First-principles data

compound, symmetry, system, theory, "S (900 K, doping 1e+18 cm⁻³) [uV/K]", "S (900 K, doping 1e+19 cm⁻³) [uV/K]", "S (900 K, doping 1e+20 cm⁻³) [uV/K]", "S (900 K, doping 1e+21 cm⁻³) [uV/K]"
orthorhombic Al4BaS7, Pmn21, electron carriers, r²SCAN + SOC, -625, -428, -244, -106